Calculated properties

MoO(OH)Br<sub>2</sub>–MoSi<sub>2</sub>(110) adsorption system (tetragonal substrate, molybdenum/silicon surface termination); rev-vdW-DF2; O–H bond length in the adsorbate 0.97 Å